DFT results

formula  symmetry  case  theory  result
TlAlI4  P21/c  neutral Cu interstitial, 24-atom cell, from the pure elements  HSE06  formation energy 1.95 eV
Fe2HfGe  Fm-3m  -  HSE06  calculated smallest direct gap 1.746 eV
ZnCd4S4Te  Imm2  -  HSE03  calculated band gap 1.09 eV
NbTaCdO6  Cm  -  PBEsol  volume 13.3 Å³ per atom